r2SCAN predicts that ZrVGa₂ (No. 62) has a principal component of the electric field gradient at the zirconium site of 5.40 ×10²¹ V/m², a Zr-site field-gradient asymmetry parameter of 0.61, a magnitude of C_Q(Zr) of 23.0 MHz, a maximum zirconium nuclear quadrupole resonance (NQR) frequency of 6.49 MHz, a principal component of the electric field gradient at the vanadium site of -2.38 ×10²¹ V/m² and a V-site field-gradient asymmetry parameter of 0.65.
r2SCAN+rVV10 predicts that C₁₀H₁₆Cl₂N₄O₈ (No. 2) has a principal component of the electric field gradient at the chlorine site of 0.60 ×10²¹ V/m², a Cl-site field-gradient asymmetry parameter of 0.46, a magnitude of C_Q(Cl) of 1.19 MHz and a maximum chlorine nuclear quadrupole resonance (NQR) frequency of 0.613 MHz.
r2SCAN gives V4Ga2CN (P-3m1) a principal component of the electric field gradient at the gallium site of -12.9 ×10²¹ V/m², a Ga-site field-gradient asymmetry parameter of 0.00, a magnitude of C_Q(Ga) of 53.4 MHz, a maximum gallium nuclear quadrupole resonance (NQR) frequency of 26.7 MHz, a principal component of the electric field gradient at the carbon site of 0.11 ×10²¹ V/m² and a C-site field-gradient asymmetry parameter of 0.00.
r2SCAN gives NiAsSe (No. 29) a principal component of the electric field gradient at the nickel site of -1.51 ×10²¹ V/m², a Ni-site field-gradient asymmetry parameter of 0.28, a magnitude of C_Q(Ni) of 5.91 MHz, a maximum nickel nuclear quadrupole resonance (NQR) frequency of 2.99 MHz, a principal component of the electric field gradient at the arsenic site of 18.4 ×10²¹ V/m² and an As-site field-gradient asymmetry parameter of 0.09.